Calculated properties

Within hybrid DFT (HSE06), TiN(001) film on InP(001) substrate, Si on the In site at the interface (1.43×10¹⁴ per cm²) (remark: an idealized interface; the same calculation in r2SCAN failed its lab check on Si and Ge) is found to have an energy to move the impurity from the main interface site to the In site in the fourth atomic layer of InP of 0.00 eV.
Within DFT (r2SCAN), substitutional Sb on the Ge site at the TiGe2(010)/Ge(001) interface (1.24×10¹⁴ per cm²) (remark: the contact is strongly strained; an idealized interface; this method failed its lab check) is found to have an energy on the substitutional site in the interior of Ge relative to the main interface site of 1.12 eV, an energy change on moving the dopant from the main interface site to the Ge lattice site in the seventh atomic layer on the Ge side of 0.89 eV, a site energy when replacing a host atom in the third germanium atomic layer, with the main interface site taken as zero of 0.41 eV, a substitutional impurity energy in the first atomic plane of germanium, referenced to the principal interfacial site of 0.00 eV, an energy at the Ge site in the second atomic layer of TiGe2 relative to the main interface site of 0.03 eV and an energy for Ge-site substitution in the TiGe2 interior with respect to the main interfacial site of 0.38 eV.
zinc substituted for germanium or silicon at the interface of Si0.75Ge0.25 grown on Si(001) (1.69×10¹⁴ per cm²) was studied in DFT (r2SCAN) (remark: the alloy is an ordered stand-in), where its energy on the substitutional site in the interior of Si relative to the main interface site equals 0.24 eV, its energy change on moving the solute from the main interface site to a substitutional site in the 6th Si atomic layer equals 0.24 eV, its site energy when replacing a host atom in the third silicon atomic layer, with the main interface site taken as zero equals 0.21 eV, its substitutional impurity energy in the first atomic plane of silicon, referenced to the principal interfacial site equals 0.19 eV, its energy change on moving the impurity from the main interface site to the Si site in the first atomic layer of Si0.75Ge0.25 equals 0.08 eV and its energy at the Ge site in the second atomic layer of Si0.75Ge0.25 relative to the main interface site equals 0.09 eV.
Within DFT (r2SCAN), substitutional In on the Ga site at the Pt(311)/GaN(10-10) interface (2.02×10¹⁴ per cm²) (remark: an idealized interface; this method failed its lab check on Si and Ge) is found to have an energy for Ga-site substitution in the GaN interior with respect to the main interfacial site of 0.80 eV, a substitutional impurity energy on the gallium site in the sixth atomic plane of GaN, referenced to the principal interface site of 0.78 eV, an energy difference (Ga site in the 3rd atomic plane of GaN minus main interface site) of 0.66 eV, an energy at the Ga site in the second atomic layer of GaN relative to the main interface site of 0.48 eV and an energy change on moving the impurity from the main interface site to the Ga site in the first atomic layer of GaN of 0.00 eV.
Se impurity on a mixed (Ge,Si) site at the interface between NiSi0.5Ge0.5(010) and Si0.5Ge0.5(001) (1.62×10¹⁴ per cm²) was studied in DFT (r2SCAN) (remark: a nearly equal site gives another shift; an idealized interface; this method failed its lab check), where its energy change on moving the impurity from the main interface site to the Si site in the first atomic layer of NiSi0.5Ge0.5 equals 0.00 eV, its energy at the Ge site in the second atomic layer of NiSi0.5Ge0.5 relative to the main interface site equals 0.11 eV and its energy for Ge-site substitution in the NiSi0.5Ge0.5 interior with respect to the main interfacial site equals 0.59 eV.
substitutional Ge on the Si site at the NiSi(101)/Si(111) interface (1.95×10¹⁴ per cm²) was studied in DFT (r2SCAN) (remark: an idealized interface; this method failed its lab check), where its energy on the substitutional site in the interior of Si relative to the main interface site equals 0.04 eV, its energy change on moving the solute from the main interface site to a substitutional site in the 6th Si atomic layer equals 0.03 eV, its site energy when replacing a host atom in the third silicon atomic layer, with the main interface site taken as zero equals 0.02 eV, its energy at the substitutional site in the second Si atomic layer relative to the main interface site equals 0.01 eV, its substitutional impurity energy in the first atomic plane of silicon, referenced to the principal interfacial site equals 0.00 eV and its energy for Si-site substitution in the NiSi interior with respect to the main interfacial site equals 0.47 eV.
Within DFT (r2SCAN), TiN(001) film on InP(001) substrate, Zn on the In site at the interface (1.43×10¹⁴ per cm²) (remark: a nearly equal site gives another shift; an idealized interface; this method failed its lab check on Si and Ge) is found to have an energy for In-site substitution in the InP interior with respect to the main interfacial site of 0.52 eV, a substitutional impurity energy on the indium site in the sixth atomic plane of InP, referenced to the principal interface site of 0.32 eV, an energy to move the impurity from the main interface site to the In site in the fourth atomic layer of InP of 0.05 eV and an energy at the In site in the second atomic layer of InP relative to the main interface site of 0.00 eV.
Within hybrid DFT (HSE06), nickel in an interstitial site at the Si(110)/SiO2 interface, abrupt-interface model (1.59×10¹⁴ per cm²) (remark: energies inside the insulator are largely the cost of charging the slab; an idealized interface; this method failed its lab check) is found to have an energy of the interstitial configuration in the interior of silicon, measured from the primary interface site of 0.11 eV and an energy of an interstitial at the interface relative to the main interface site of 0.00 eV.